Computed values

| compound | case | functional | remark | ΔG(lower → upper point) at T = 25 °C using the barrier-determining pair from ωB97M-V [kJ/mol] |
|---|---|---|---|---|
| combined attack of H3PO4 and H3O⁺ on a Si(OSiH3)3-OH cluster representing SiO2 with Si–O bond rupture in aqueous medium | explicit solvation by 3 extra waters, 1 molar etchant in preassociated form, associative channel | B3LYP-D4/C-PCM | this method missed its lab check | 63.6 |
| the aqueous cleavage of the Si-N bond of Si(NH2)2-NH in the ring Si(NH2)2NH(SiH2NH)2 (a cluster model of silicon nitride) by acid hydrolysis with H3O⁺ | 3 further explicit waters, etchant at 1 mol/L, associative path | B3LYP-D4/C-PCM | this method missed its lab check; probably overstates the barrier, as another protonated group would leave first; another path, with a much lower barrier, may be taken instead; ωB97M-V's Si-N barriers are far below those from measured etch rates | 58.5 |